First-principles data

Ta3AlC2 (P63/mmc), B substituting for C, 1 in 16; GGA-PBE; density of states N(E) averaged over approximately EF ± 0.4 eV: 0.230 states/eV per atom